Simulation summary

monoclinic HfO2 in P21/c, F on O's site next to In on Hf's site, charge +1, spin 1/2, on the O site with 3 Hf at a mean 2.08 Å, about C1 symmetry, nucleus: F with 2 Hf at 2.13 to 2.15 Å and 1 In at 2.38 Å, part of the defect, 2.8 Å from the atom with the most spin by HSE06 (remark: in a test radical the isotropic part was over 25% off the all-electron value) => isotropic part of the fluorine-19 hyperfine coupling -2.36 MHz, anisotropic ¹⁹F hyperfine constant b (A∥ = a + 2b) 4.07 MHz